Simulation summary

orthorhombic Nb3MoC2N2 [#25]; PBEsol; volume per atom: 11 Å^3/atom